tetragonal magnesium nickel gallium hydride (Mg2Ni3GaH2) (space group #123) by a learned potential, which relaxed it where DFT didn't => average atomic volume at the MLIP-relaxed geometry 10.53 Å³ per atom, formation energy after relaxation with a machine-learned potential only -0.273 eV atom⁻¹, MLIP E_hull (MLIP-relaxed structure) 51 meV per atom
monoclinic YO3H3 (space group #7) by a learned potential, which relaxed it where DFT didn't => average atomic volume at the MLIP-relaxed geometry 10.33 Å³ per atom, formation energy after relaxation with a machine-learned potential only -2.143 eV atom⁻¹, MLIP E_hull (MLIP-relaxed structure) 50 meV per atom
tetragonal Li2In3 intermetallic (space group #83) by the learned potential PET-MAD, at its own relaxed structure and not DFT's => average atomic volume at the MLIP-relaxed geometry 21.02 Å³ per atom, formation energy after relaxation with a machine-learned potential only -0.277 eV atom⁻¹, MLIP E_hull (MLIP-relaxed structure) 22 meV per atom
triclinic HP2O2F3 (space group #2) by a learned potential, which relaxed it where DFT didn't => average atomic volume at the MLIP-relaxed geometry 15.05 Å³ per atom, formation energy after relaxation with a machine-learned potential only -2.012 eV atom⁻¹, MLIP E_hull (MLIP-relaxed structure) 108 meV per atom
orthorhombic potassium lithium magnesium chloride (KLiMgCl4) (space group #74) by a learned potential, which relaxed it where DFT didn't => average atomic volume at the MLIP-relaxed geometry 24.93 Å³ per atom, formation energy after relaxation with a machine-learned potential only -2.127 eV atom⁻¹, MLIP E_hull (MLIP-relaxed structure) 103 meV per atom
rhombohedral lanthanum scandium telluride (La3ScTe6) (space group #167) by a learned potential, which relaxed it where DFT didn't => average atomic volume at the MLIP-relaxed geometry 31.71 Å³ per atom, formation energy after relaxation with a machine-learned potential only -1.668 eV atom⁻¹, MLIP E_hull (MLIP-relaxed structure) 87 meV per atom
tetragonal lanthanum beryllium antimonide (La2BeSb4) (space group #115) by the learned potential PET-MAD, at its own relaxed structure and not DFT's => average atomic volume at the MLIP-relaxed geometry 27.40 Å³ per atom, formation energy after relaxation with a machine-learned potential only -0.900 eV atom⁻¹, MLIP E_hull (MLIP-relaxed structure) -18 meV per atom
monoclinic lithium nickel hydride (LiNi2H3) (space group #15) by a learned potential, which relaxed it where DFT didn't => average atomic volume at the MLIP-relaxed geometry 6.40 Å³ per atom, formation energy after relaxation with a machine-learned potential only -0.177 eV atom⁻¹, MLIP E_hull (MLIP-relaxed structure) 23 meV per atom
rhombohedral rhodium aluminum silicide (Rh6Al7Si2) (space group #148) by a learned potential, which relaxed it where DFT didn't => average atomic volume at the MLIP-relaxed geometry 14.80 Å³ per atom, formation energy after relaxation with a machine-learned potential only -0.821 eV atom⁻¹, MLIP E_hull (MLIP-relaxed structure) 109 meV per atom
orthorhombic lithium beryllium vanadium sulfide (LiBeVS4) (space group #23) by a learned potential, which relaxed it where DFT didn't => average atomic volume at the MLIP-relaxed geometry 20.85 Å³ per atom, formation energy after relaxation with a machine-learned potential only -0.964 eV atom⁻¹, MLIP E_hull (MLIP-relaxed structure) 179 meV per atom
tetragonal calcium nickel silicide (CaNi4Si4) (space group #87) by a learned potential, which relaxed it where DFT didn't => average atomic volume at the MLIP-relaxed geometry 14.20 Å³ per atom, formation energy after relaxation with a machine-learned potential only -0.455 eV atom⁻¹, MLIP E_hull (MLIP-relaxed structure) 99 meV per atom
orthorhombic Rb4PdIBr (space group #26) by the learned potential PET-MAD, at its own relaxed structure and not DFT's => average atomic volume at the MLIP-relaxed geometry 45.72 Å³ per atom, formation energy after relaxation with a machine-learned potential only -1.001 eV atom⁻¹, MLIP E_hull (MLIP-relaxed structure) 70 meV per atom
Na2NiN (space group P-3m1) by a learned potential, which relaxed it where DFT didn't => average atomic volume at the MLIP-relaxed geometry 15.53 Å³ per atom, formation energy after relaxation with a machine-learned potential only -0.096 eV atom⁻¹, MLIP E_hull (MLIP-relaxed structure) 14 meV per atom
rhombohedral NaEu2SbO6 (space group #146) by a learned potential, which relaxed it where DFT didn't => average atomic volume at the MLIP-relaxed geometry 13.63 Å³ per atom, formation energy after relaxation with a machine-learned potential only -2.648 eV atom⁻¹, MLIP E_hull (MLIP-relaxed structure) 88 meV per atom
trigonal sodium lithium selenide (Na3LiSe2) (space group #156) by a learned potential, which relaxed it where DFT didn't => average atomic volume at the MLIP-relaxed geometry 21.30 Å³ per atom, formation energy after relaxation with a machine-learned potential only -1.236 eV atom⁻¹, MLIP E_hull (MLIP-relaxed structure) 85 meV per atom
cubic tantalum iron cobalt germanide (TaFeCoGe) (space group #216) by a learned potential, which relaxed it where DFT didn't => average atomic volume at the MLIP-relaxed geometry 12.89 Å³ per atom, formation energy after relaxation with a machine-learned potential only -0.211 eV atom⁻¹, MLIP E_hull (MLIP-relaxed structure) 145 meV per atom
NbVSBr5 (space group P2/m) by the learned potential PET-OMATPES, at its own relaxed structure and not DFT's => average atomic volume at the MLIP-relaxed geometry 27.44 Å³ per atom, formation energy after relaxation with a machine-learned potential only -1.092 eV atom⁻¹, MLIP E_hull (MLIP-relaxed structure) 58 meV per atom
hexagonal Zr3V2Si3B (space group #193) by a learned potential, which relaxed it where DFT didn't => average atomic volume at the MLIP-relaxed geometry 15.07 Å³ per atom, formation energy after relaxation with a machine-learned potential only -0.781 eV atom⁻¹, MLIP E_hull (MLIP-relaxed structure) 89 meV per atom
monoclinic lanthanum bismuth nickel oxide (LaBiNi2O6) (space group #7) by a learned potential, which relaxed it where DFT didn't => average atomic volume at the MLIP-relaxed geometry 11.77 Å³ per atom, formation energy after relaxation with a machine-learned potential only -1.782 eV atom⁻¹, MLIP E_hull (MLIP-relaxed structure) 29 meV per atom
orthorhombic titanium rhenium boride (TiReB4) (space group #55) by a learned potential, which relaxed it where DFT didn't => average atomic volume at the MLIP-relaxed geometry 9.16 Å³ per atom, formation energy after relaxation with a machine-learned potential only -0.354 eV atom⁻¹, MLIP E_hull (MLIP-relaxed structure) 374 meV per atom
rhombohedral lithium manganese iridium oxide (Li2MnIrO6) (space group #146) by a learned potential, which relaxed it where DFT didn't => average atomic volume at the MLIP-relaxed geometry 9.14 Å³ per atom, formation energy after relaxation with a machine-learned potential only -1.470 eV atom⁻¹, MLIP E_hull (MLIP-relaxed structure) 132 meV per atom
LaCuSb (space group P63/mmc) by the learned potential PET-MAD, at its own relaxed structure and not DFT's => average atomic volume at the MLIP-relaxed geometry 24.82 Å³ per atom, formation energy after relaxation with a machine-learned potential only -0.903 eV atom⁻¹, MLIP E_hull (MLIP-relaxed structure) 103 meV per atom
rhombohedral KAlSiO4 (space group #166) by a learned potential, which relaxed it where DFT didn't => average atomic volume at the MLIP-relaxed geometry 14.52 Å³ per atom, formation energy after relaxation with a machine-learned potential only -3.152 eV atom⁻¹, MLIP E_hull (MLIP-relaxed structure) 19 meV per atom
monoclinic lithium manganese iron fluoride (LiMn2FeF8) (space group #3) by the learned potential PET-OMATPES, at its own relaxed structure and not DFT's => average atomic volume at the MLIP-relaxed geometry 11.60 Å³ per atom, formation energy after relaxation with a machine-learned potential only -2.872 eV atom⁻¹, MLIP E_hull (MLIP-relaxed structure) 5 meV per atom